With r²SCAN+D4, we obtain for (C$_2$H$_4$O)(Br$_2$) (Cmcm, orthorhombic) a volume per atom of 15.3 Å3/atom. With PBE, we obtain for Cu$_8$Rb$_3$S$_6$ (C2/m, monoclinic) a formation energy of -0.49 eV/atom.